First-principles data

At the LAK on r2SCAN geometries level, an O atom (neighbours Zn at 1.87 Å (which has 4 O), Zn at 1.90 Å (4 O), Zn at 1.93 Å (4 O); 2.41 Å from the defect) at an O vacancy holding one H (charge +1; as H on metal; the missing O was bonded to 1 Ga and 3 Zn; nearest metals Zn at 1.7 Å, Zn at 2.1 Å, Ga at 2.7 Å, Zn at 2.7 Å and Ga at 3.5 Å) in amorphous In-Ga-Zn oxide (In:Ga:Zn = 1:3:6) (remark: such values missed their lab check; a learned potential made the glass) shows a quadrupole coupling C_Q of ¹⁷O of 2.54 MHz and a field-gradient asymmetry η of 0.42.